DFT results

Crystal & Space group & Case & Theory & Remark & Formation energy per atom [eV/atom] \\
\hline
V₂Mn₃CoGa₂ & R3m & - & MACE-MPA-0 (machine-learned potential) & - & -0.3 \\
AuCdIn₈ & C222 & - & SevenNet-l3i5 (machine-learned potential) & - & -0.1 \\
As₂S₃ & - & two-dimensional crystal & DFT (PBE) & - & -0.1 \\
RuPdTi₂Ge₄ & Pm & - & DFT (PBE) & doubtful: it includes the strain energy of another functional's geometry & -0.3 \\
TiYSc₂O₆ & R32 & - & SevenNet-l3i5+D3(BJ) (machine-learned potential) & - & -3.2 \\
ordered Ba₀.₅Ca₀.₅CdO₂ & P4/mmm & - & MACE-MPA-0 (machine-learned potential) & - & -1.8 \\
ordered AlP₀.₅As₀.₅ & Pmm2 & - & PET-OMAD-S (machine-learned potential) & - & -0.5 \\
ordered W₀.₅Mo₀.₅O₃ & P4mm & - & revTPSS & - & -1.9 \\
V3AgZn8 & P4/mmm & - & DFT (PBEsol) & doubtful: it includes the strain energy of another functional's geometry & 0.0 \\
ordered In₀.₂Ga₀.₆Al₀.₂As & C2 & C2-type order, 50% pairs of dissimilar atoms & MACE-MPA-0 (machine-learned potential) & - & -0.3 \\
HfSi₆C₄Ge₃ & R3m & - & MACE-MPA-0 (machine-learned potential) & - & 0.1 \\
La₂ScInO₆ & P4/mmm & - & r2SCAN meta-GGA & - & -3.1 \\